* amorphous 75SiO₂·25CaO: r2SCAN+rVV10 (remark: a learned potential made the glass) density 2.55 g/cm³
* amorphous Si78Al22 oxynitride with 76% N: r2SCAN+rVV10 (remark: a learned potential made the glass) density 2.99 g/cm³
* amorphous Al$_{30.8}$Hf$_{6.8}$Sr$_{2.4}$O$_{55.8}$N$_{4.2}$: r2SCAN+rVV10 (remark: a learned potential made the glass) density 4.58 g/cm³
* amorphous Al78B22 oxide: r2SCAN+rVV10 (remark: a learned potential made the glass) density 2.982 g/cm³, Young's modulus 147.390 GPa, mean coordination of the cations 4.396, mean bond length 1.754 Å, formation energy -3.054 eV/atom
* amorphous Ge₃₂Te₄₀Se₂₈: r2SCAN+rVV10 (remark: a learned potential made the glass) density 4.926 g/cm³, Young's modulus 18.619 GPa, mean coordination 2.657, mean bond length 2.547 Å, formation energy -0.046 eV/atom
* amorphous 59.5Al₂O₃·19.8HfO₂·14.9ZrO₂·5.8Y₂O₃: r2SCAN+rVV10 (remark: a learned potential made the glass) density 4.555 g/cm³, Young's modulus 146.224 GPa, mean coordination of the cations 5.079, mean bond length 1.935 Å, formation energy -3.380 eV/atom
* amorphous Hf85Zr15 oxide: r2SCAN+rVV10 (remark: a learned potential made the glass) density 8.952 g/cm³, Young's modulus 156.210 GPa, mean coordination of the cations 6.561, mean bond length 2.114 Å, formation energy -3.721 eV/atom
* amorphous Si₃₀Te₇₀: r2SCAN+rVV10 (remark: a learned potential made the glass) density 4.460 g/cm³, Young's modulus 16.438 GPa, mean coordination 2.643, mean bond length 2.562 Å, formation energy 0.021 eV/atom
* amorphous Sb33Sn15Se52: r2SCAN+rVV10 (remark: a learned potential made the glass) density 5.509 g/cm³, Young's modulus 24.237 GPa, mean coordination 2.745, mean bond length 2.727 Å, formation energy -0.220 eV/atom
* amorphous Sc₄₀O₆₀: r2SCAN+rVV10 (remark: a learned potential made the glass) density 3.82 g/cm³
* amorphous Zr45Hf37La18 oxynitride with 37% N: r2SCAN+rVV10 (remark: a learned potential made the glass) density 7.254 g/cm³, Young's modulus 128.383 GPa, mean coordination of the cations 6.052, mean bond length 2.214 Å, formation energy -2.924 eV/atom
* amorphous As24Se39Te37: r2SCAN+rVV10 (remark: a learned potential made the glass) density 4.95 g/cm³
* amorphous Hf73Zr18Si9 oxide: r2SCAN+rVV10 (remark: a learned potential made the glass) density 8.080 g/cm³, Young's modulus 133.217 GPa, mean coordination of the cations 6.206, mean bond length 2.084 Å, formation energy -3.628 eV/atom
* amorphous Ta50Ti22Ge20Nb8 oxide: r2SCAN+rVV10 (remark: a learned potential made the glass) density 5.80 g/cm³
* amorphous Bi63W37 oxide: r2SCAN+rVV10 (remark: a learned potential made the glass) density 7.712 g/cm³, Young's modulus 43.273 GPa, mean coordination of the cations 5.438, mean bond length 2.149 Å, formation energy -1.826 eV/atom
* amorphous Ti56Ta18Si14Zr12: r2SCAN (remark: a learned potential made the glass) density 7.011 g/cm³, mean coordination 12.18, mean bond length 2.925 Å, formation energy -0.129 eV/atom